the gas-phase dissociative ionization e⁻ + AlH(PH3) → AlH + PH3⁺ + 2 e⁻ / CCSD(T)//ωB97X-D3(BJ) (remark: not checked against measurements) / reaction threshold energy from thermochemistry at 0 K: 10.03 eV
gas-phase reaction e + IrO2Br → IrO2 + Br⁺ + 2e / B2GP-PLYP-D3(BJ)//ωB97X-D3(BJ) (remark: not checked against measurements) / reaction threshold energy from thermochemistry at 0 K: 14.81 eV
gas-phase reaction e + SnF2Br → SnFBr + F⁺ + 2e / PBE0-D3(BJ)//ωB97X-D3(BJ) (remark: not checked against measurements) / reaction threshold energy from thermochemistry at 0 K: 20.22 eV
the gas-phase dissociative electron attachment e⁻ + GeH2(NH2)2 → GeH(NH2)2⁻ + H / CCSD(T)//ωB97X-D3(BJ) (remark: not checked against measurements) / reaction threshold energy from thermochemistry at 0 K: 2.04 eV
gas-phase dissociative electron attachment e⁻ + GeMe(vinyl) → GeMe⁻ + C2H3 / PBE0-D3(BJ)//ωB97X-D3(BJ) (remark: not checked against measurements) / reaction threshold energy from thermochemistry at 0 K: 2.27 eV
gas-phase dissociative ionization e⁻ + BMe3(NCMe) → BMe2(NCMe) + CH3⁺ + 2 e⁻, NCMe: acetonitrile / CCSD(T)//ωB97X-D3(BJ) (remark: not checked against measurements) / reaction threshold energy from thermochemistry at 0 K: 12.58 eV
gas-phase dissociative ionization e⁻ + CrO2H(OiPr) → Cr(O)H(OiPr)⁺ + O + 2 e⁻ / PBE0-D3(BJ)//ωB97X-D3(BJ) (remark: not checked against measurements; the double hybrid and the other functionals disagree) / reaction threshold energy from thermochemistry at 0 K: 13.25 eV
the gas-phase ion-pair formation e⁻ + Ge(OEt)2 → Ge(OEt)⁺ + OEt⁻ + e⁻ / r²SCAN-D4//ωB97X-D3(BJ) (remark: not checked against measurements) / reaction threshold energy from thermochemistry at 0 K: 8.71 eV
gas-phase electron-impact dissociative ionization e + Ga(OH)2 → Ga(OH)⁺ + OH + 2e / B2GP-PLYP-D3(BJ)//ωB97X-D3(BJ) (remark: not checked against measurements) / reaction threshold energy from thermochemistry at 0 K: 11.73 eV
gas-phase reaction e + BCl2Br → BCl2 + Br⁺ + 2e / ωB97M-V//ωB97X-D3(BJ) (remark: not checked against measurements) / reaction threshold energy from thermochemistry at 0 K: 15.99 eV
the gas-phase dissociative ionization e⁻ + HfCp(OH)2 → HfCp(OH) + OH⁺ + 2 e⁻ / B2GP-PLYP-D3(BJ)//ωB97X-D3(BJ) (remark: not checked against measurements) / reaction threshold energy from thermochemistry at 0 K: 18.51 eV
gas-phase dissociative electron attachment e⁻ + Si(vinyl)F → Si(vinyl) + F⁻ / ωB97M-V//ωB97X-D3(BJ) (remark: not checked against measurements) / reaction threshold energy from thermochemistry at 0 K: 3.00 eV
the gas-phase dissociative electron attachment e⁻ + ZnFBr → ZnF⁻ + Br / ωB97M-V//ωB97X-D3(BJ) (remark: not checked against measurements) / reaction threshold energy from thermochemistry at 0 K: 1.82 eV
the gas-phase dissociative ionization e⁻ + Si3Cl8 → Si(SiCl3)Cl2 + SiCl3⁺ + 2 e⁻, parent molecule: octachlorotrisilane / B2GP-PLYP-D3(BJ)//ωB97X-D3(BJ) (remark: not checked against measurements) / reaction threshold energy from thermochemistry at 0 K: 11.05 eV
the gas-phase dissociative ionization e⁻ + TiF2Cl2 → TiFCl2⁺ + F + 2 e⁻ / B2GP-PLYP-D3(BJ)//ωB97X-D3(BJ) (remark: not checked against measurements) / reaction threshold energy from thermochemistry at 0 K: 14.54 eV
the gas-phase ion-pair formation e⁻ + LuBr3 → LuBr2⁺ + Br⁻ + e⁻ / PBE0-D3(BJ)//ωB97X-D3(BJ) (remark: not checked against measurements) / reaction threshold energy from thermochemistry at 0 K: 8.14 eV
gas-phase reaction e + SnH2Br2 → SnH2Br + Br⁺ + 2e / PBE0-D3(BJ)//ωB97X-D3(BJ) (remark: not checked against measurements) / reaction threshold energy from thermochemistry at 0 K: 15.05 eV
gas-phase dissociative ionization e⁻ + AsHPh → AsPh + H⁺ + 2 e⁻ / B2GP-PLYP-D3(BJ)//ωB97X-D3(BJ) (remark: not checked against measurements) / reaction threshold energy from thermochemistry at 0 K: 16.39 eV
the gas-phase dissociative electron attachment e⁻ + MoI3 → MoI2⁻ + I / r²SCAN-D4//ωB97X-D3(BJ) (remark: not checked against measurements) / reaction threshold energy from thermochemistry at 0 K: -0.13 eV
dissociative electron attachment to gas-phase CHF2Cl yielding H⁻ and CF2Cl / r²SCAN-D4//ωB97X-D3(BJ) (remark: not checked against measurements) / reaction threshold energy from thermochemistry at 0 K: 3.38 eV
dissociative electron attachment to gas-phase HfCl2(NH2)2 yielding HfCl(NH2)2⁻ + Cl / B2GP-PLYP-D3(BJ)//ωB97X-D3(BJ) (remark: not checked against measurements) / reaction threshold energy from thermochemistry at 0 K: 4.78 eV
the gas-phase dissociative ionization e⁻ + YCl2(OEt) → YCl2 + OEt⁺ (rearranged) + 2 e⁻ / CCSD(T)//ωB97X-D3(BJ) (remark: not checked against measurements) / reaction threshold energy from thermochemistry at 0 K: 11.48 eV
polar dissociation of an isolated TaH2Cl molecule to TaH2⁺ and Cl⁻ by electron impact / B2GP-PLYP-D3(BJ)//ωB97X-D3(BJ) (remark: not checked against measurements) / reaction threshold energy from thermochemistry at 0 K: 9.10 eV
the gas-phase dissociative ionization e⁻ + WH2F2 → WH2F⁺ + F + 2 e⁻ / r²SCAN-D4//ωB97X-D3(BJ) (remark: not checked against measurements; a ground state's spin is unsure) / reaction threshold energy from thermochemistry at 0 K: 14.39 eV
the gas-phase dissociative ionization e⁻ + Ti(SiH3)(OMe)3 → Ti(OMe)3⁺ + SiH3 + 2 e⁻ / PBE0-D3(BJ)//ωB97X-D3(BJ) (remark: not checked against measurements) / reaction threshold energy from thermochemistry at 0 K: 8.63 eV
gas-phase dissociative electron attachment e⁻ + Hf(MeCp)2 → Hf(MeCp) + MeCp⁻ / B2GP-PLYP-D3(BJ)//ωB97X-D3(BJ) (remark: not checked against measurements; a ground state's spin is unsure; spin-contaminated) / reaction threshold energy from thermochemistry at 0 K: 3.08 eV
gas-phase ion-pair formation e⁻ + AsH2Et → AsH2⁻ + C2H5⁺ + e⁻ / PBE0-D3(BJ)//ωB97X-D3(BJ) (remark: not checked against measurements) / reaction threshold energy from thermochemistry at 0 K: 9.50 eV
gas-phase dissociative ionization e⁻ + InMe(AsH3) → InMe + AsH3⁺ + 2 e⁻ / ωB97M-V//ωB97X-D3(BJ) (remark: not checked against measurements) / reaction threshold energy from thermochemistry at 0 K: 9.82 eV
gas-phase reaction e + SiH2(NiPr2) → SiH(NiPr2) + H⁺ + 2e / ωB97M-V//ωB97X-D3(BJ) (remark: not checked against measurements) / reaction threshold energy from thermochemistry at 0 K: 15.48 eV
gas-phase ion-pair formation e⁻ + Ru(CO)4(OH2) → Ru(CO)3(OH2)⁻ (as loosely held pieces) + CO⁺ + e⁻ / ωB97M-V//ωB97X-D3(BJ) (remark: not checked against measurements; far from the other functionals) / reaction threshold energy from thermochemistry at 0 K: 14.18 eV
dissociative electron attachment to gas-phase Ta(OH)3 forming OH⁻ and Ta(OH)2 / B2GP-PLYP-D3(BJ)//ωB97X-D3(BJ) (remark: not checked against measurements; a ground state's spin is unsure; spin-contaminated) / reaction threshold energy from thermochemistry at 0 K: 3.60 eV
dissociative electron attachment to gas-phase MoO2H yielding O⁻ and Mo(O)H / ωB97M-V//ωB97X-D3(BJ) (remark: not checked against measurements; unsure, as CCSD(T) disagrees) / reaction threshold energy from thermochemistry at 0 K: 4.81 eV